Calculated properties

Ag1 Ce1 Pb1 in P6$_3$mc by HSE06 -> electronic DOS in a window of about ±0.2 eV centered on the Fermi energy 0.108 states/eV per atom, spin polarization P close to the Fermi level 46.21 %, largest atomic spin magnetic moment 1.007 Bohr magnetons
Ga3 Ta1 V4(010) in Immm, 10.3 Å thick film by r2SCAN -> electronic DOS in a window of about ±0.2 eV centered on the Fermi energy 0.833 states/eV per atom
Au1 Ba1 Mg2 Pt1(100) in I4mm, 4.4 Å thick film by r2SCAN+D3(BJ) (remark: doubtful) -> electronic DOS in a window of about ±0.2 eV centered on the Fermi energy 0.629 states/eV per atom
Mo1 Si1 Ta1(10$\bar{1}$0) in P$\bar{6}$2m, 17.9 Å thick film by r2SCAN+SOC -> electronic DOS in a window of about ±0.2 eV centered on the Fermi energy 0.434 states/eV per atom
Pt3 Rh1(11$\bar{2}$0) in R$\bar{3}$m, 6.9 Å thick film by r2SCAN -> electronic DOS in a window of about ±0.2 eV centered on the Fermi energy 1.705 states/eV per atom
Au1 Sb1 Sn1(001) in P2$_1$3, 6.6 Å thick film by r2SCAN+SOC (remark: doubtful: the cells may differ in a second way, such as a distortion that only some of them made, so their differences needn't come from the stated change) -> electronic DOS in a window of about ±0.2 eV centered on the Fermi energy 0.263 states/eV per atom
Ba1 Pt4 Si4(100) in I4/m, 16.9 Å thick film by r2SCAN+SOC (remark: doubtful) -> electronic DOS in a window of about ±0.2 eV centered on the Fermi energy 0.281 states/eV per atom
Cl4 Cs2 I2 Nb1(100) in I4/mmm, 15.4 Å thick film by HSE06 -> electronic DOS in a window of about ±0.2 eV centered on the Fermi energy 0.565 states/eV per atom